Simulation summary

When BeMgK2P2 (Ibam, No. 72) is calculated with r2SCAN+rVV10 shifted to the HSE06 gap, the static refractive index n(0) is 2.48, the clamped-ion dielectric permittivity ε(∞) is 6.13, the refractive index at 589 nm is 2.70, the long-wavelength refractive-index anisotropy is 0.082, the 589 nm birefringence is 0.112 and the direct absorption onset at α = 1 μm⁻¹ is 2.80 eV.